DFT results

Q: What does HSE06 give for a complex of Hf incorporated on the Zr sublattice and an O self-interstitial in monoclinic zirconia (charge +1, spin 1/2, about C1 symmetry, nucleus: Zr with 7 O at 2.07 to 2.27 Å, 3.23 Å from the atom with the most spin) (remark: this charge is never the stable one; the isotropic part is numerically unsure by about 3 MHz; the isotropic part lacks core polarization)?
A: The isotropic ⁹¹Zr hyperfine coupling a is 3.12 MHz.

Q: What does r2SCAN on HSE06 geometries give for a complex of Si incorporated on the Hf sublattice and a vacant O site in HZO (HfZrO₄) (Pc, #7) (polar orthorhombic phase, Hf and Zr in alternate (001) planes, charge +1, spin 1/2, on the O site with 2 Hf and 2 Zr at a mean 2.19 Å, about C1 symmetry, nucleus: Zr with 6 O at 2.04 to 2.26 Å, 3.49 Å from the atom with the most spin) (remark: hardly checked against measurements for such a metal; this charge is never the stable one; much of the isotropic part may be the PAW potential's error; the isotropic part is numerically unsure by about 3 MHz; the orbital term is left out, and may be large; the isotropic part lacks core polarization; in a test radical the isotropic part was over 25% off the all-electron value)?
A: The isotropic ⁹¹Zr hyperfine coupling a is -50.0 MHz.